crystal & space group & theory & remark & highest-frequency Γ mode without LO–TO splitting [cm^-1] \\
\hline
SrPbSSe & R3m & MACE-MPA-0 (machine-learned potential) & without LO-TO splitting & 190 \\
W2Mn4GeSi & P4/mmm & PET-OMat-S (machine-learned potential) & without LO-TO splitting & 340 \\